First-principles data

AlN (aluminium nitride), mercury dopant on an aluminum site, charge +1, spin 1, about Cs symmetry, nucleus: Al with 4 N at 1.88 to 1.90 Å, 1.9 Å from the atom with the most spin, mean of 2 alike / HSE06 (remark: the isotropic part lacks core polarization) / ²⁷Al Fermi contact coupling A_iso -9.97 MHz / ²⁷Al dipolar hyperfine coupling b (A∥ = a_iso + 2b) 0.37 MHz